Simulation summary

Within LDA, face-centered cubic elemental magnesium is found to have a DOS near EF (about ±0.2 eV) of 0.472 states/eV per atom.

Within GGA-PBEsol, Bi2 Sn3 (space group Pn-3m) (pressurized to 0.5 GPa) (remark: doubtful: the k-mesh, or the interpolation on it, may be too coarse) is found to have a DOS near EF (about ±0.2 eV) of 0.302 states/eV per atom.

Within GGA-PBEsol, TaWSe2Te2 (space group P3m1) (+1% biaxial strain in the (0001) plane) is found to have a DOS near EF (about ±0.2 eV) of 0.500 states/eV per atom.

Within RPBE, As1 B1 Mn1 Ni1 (space group Pm) (pressurized to 6 GPa) is found to have a DOS near EF (about ±0.2 eV) of 0.454 states/eV per atom, a degree of spin polarisation around EF of 11.84 % and a highest spin magnetic moment among all atomic sites of 1.815 Bohr magnetons.

Within GGA-PBE, N2 V1 Zr1 (space group P4/mmm) is found to have a DOS near EF (about ±0.2 eV) of 0.715 states/eV per atom, a mean Fermi speed of 4.012 10⁵ m/s, a degree of spin polarisation around EF of 40.97 % and a highest spin magnetic moment among all atomic sites of 0.980 Bohr magnetons.

Within GGA-PBE, Co1 Mo2 Ni1 (space group Pmmm) is found to have a DOS near EF (about ±0.2 eV) of 0.759 states/eV per atom.

Within PBE+D3(BJ), As1 Cd2 Cl1 (space group R-3m) (pressurized to 6 GPa) is found to have a DOS near EF (about ±0.2 eV) of 0.200 states/eV per atom and a mean Fermi speed of 6.165 10⁵ m/s.

Within GGA-PBE, Ta3W4Ag (space group Pm) (at 5 GPa) is found to have a DOS near EF (about ±0.2 eV) of 0.702 states/eV per atom.

Ag1 Fe1 O1 S1 (space group R3m) was studied in GGA-PBE, where its DOS near EF (about ±0.2 eV) equals 0.638 states/eV per atom, its mean Fermi speed equals 2.511 10⁵ m/s, its degree of spin polarisation around EF equals -41.89 % and its highest spin magnetic moment among all atomic sites equals 2.354 Bohr magnetons.

Ta4WC5 (space group R-3m) (+1.5% biaxial strain in the (0001) plane, other dimensions held) was studied in GGA-PBE, where its DOS near EF (about ±0.2 eV) equals 0.365 states/eV per atom, its strain energy per atom equals 11.35 meV per atom and its average in-plane stress (tensile positive) equals 10.80 GPa.

Within LDA, Mo (space group Fm-3m) is found to have a DOS near EF (about ±0.2 eV) of 1.230 states/eV per atom and a mean Fermi speed of 5.568 10⁵ m/s.

Pt2SnSi (space group Pmn21) (-2% biaxial strain in the (001) plane) was studied in r²SCAN, where its DOS near EF (about ±0.2 eV) equals 0.253 states/eV per atom and its average in-plane stress (tensile positive) equals -5.148 GPa.

Within GGA-PBE, a 2D form of Re1 S1 Se1 is found to have a DOS near EF (about ±0.2 eV) of 0.651 states/eV per atom.

Within BLYP, Au1 Ni1 Sn2 (space group P-3m1) (constrained to the PtAuSn2 lattice) is found to have a DOS near EF (about ±0.2 eV) of 0.583 states/eV per atom and a mean Fermi speed of 5.935 10⁵ m/s.

Within LDA, N2 V1 W1 (space group P3m1) (sheared by +1.8% between the [1-100] and [11-20] axes) is found to have a DOS near EF (about ±0.2 eV) of 0.800 states/eV per atom, a strain energy per atom of 1.073 meV per atom and a τ of 1.568 GPa.

Within GGA-PBEsol, W (wolfram) is found to have a DOS near EF (about ±0.2 eV) of 0.451 states/eV per atom and a mean Fermi speed of 8.234 10⁵ m/s.